DFT results

## interstitial C near the interfaces of SiO2 on 4H-SiC(0001) and (000-1), 0.9 Å into the amorphous SiO2 from interface 2, the C face, (000-1), of 4H-SiC against SiO2, bonded to 2 O + 1 Si at charge +1, bonded to 2 O + 2 Si at charge -2
DFT-r2SCAN results
remark: one site in one model; one charge is only metastable; includes a wider rearrangement of the stack; the defect moves or rebonds away from this site; not converged with the cell's size; its depth differs with its charge; the same calculation in HSE06 missed its lab check
-1/-2 CTL referenced to the 4H-SiC VBM: 3.47 eV